Calculations on HfTiN2 (space group P4/mmm) with PBEsol yield a N(E) within ~0.2 eV of E_F of 0.391 states/eV per atom and an average Fermi velocity of 7.655 10⁵ m/s.